Calculated properties

[SevenNet-0+D3(BJ) (machine-learned potential)] CaSn2O3 in Pnma: G_VRH = 12.29 GPa, Hill Young's modulus EH = 31.07 GPa, Poisson's ratio (Voigt–Reuss–Hill average) = 0.264
[r2SCAN] CaCrP2O7 in P-1, neutral O vacancy (site 2 of 7), 44-atom cell (remark: not the ground state): calculated largest gap near EF = 1.686 eV, calculated E_LUMO − E_HOMO = 1.686 eV
[SevenNet-0 (machine-learned potential)] Mg4SnS3Te2 in Cm: volume = 22.6 Å³ per atom
[r2SCAN] (001) monoclinic Ti2NbPd8 surface in C2/m, 6.0 Å thick film: vacuum work function = 4.08 eV